Calculated properties

We ran r2SCAN meta-GGA on Mn₄KAsS₃ (I4mm) and found that its density is 3.62 g/cm³, its energy above competing phases is 80 meV/atom and its cohesive energy is 3.77 eV/atom. We ran r2SCAN+rVV10 on Be11SiB2C4 (P3m1) and found that its density is 2.47 g/cm³, its energy above competing phases is 49 meV/atom and its cohesive energy is 5.23 eV/atom. When YbMnS2 (R-3m) is calculated with r2SCAN meta-GGA, the density is 6.21 g/cm³, the energy above competing phases is 58 meV/atom, the cohesive energy is 4.52 eV/atom and the states at Fermi level is 0.51 per eV per atom. When AlRbTe₂ (C2/c) is calculated with DFT (PBE), the density is 3.74 g/cm³, the energy above competing phases is -66 meV/atom and the cohesive energy is 3.07 eV/atom. When Ba2ZnAs2 (Ibam) is calculated with DFT (PBE), the density is 5.23 g/cm³, the energy above competing phases is -62 meV/atom and the cohesive energy is 3.14 eV/atom. When Th2PaIr3Pd2 (Cmcm) is calculated with r2SCAN meta-GGA, the density is 15.02 g/cm³, the energy above competing phases is 21 meV/atom, the cohesive energy is 6.95 eV/atom and the states at Fermi level is 0.50 per eV per atom. We ran r2SCAN meta-GGA on LuScRuCu (P4/nmm) and found that its density is 8.96 g/cm³, its cohesive energy is 5.07 eV/atom and its states at Fermi level is 0.603 per eV per atom. When CoPO4 (Cc) is calculated with r2SCAN+U, the density is 2.75 g/cm³ and the energy above competing phases is 60 meV/atom.